Computed values

We ran SCAN+rVV10 on monoclinic Al1 Na1 S3 Se1 Zn2 (Cm) and found that its volume is 21 A^3/atom.

We ran MACE-MPA-0 (machine-learned potential) on tetragonal N1 Nb2 Zr1 (P4/nmm) and found that its volume is 15 A^3/atom.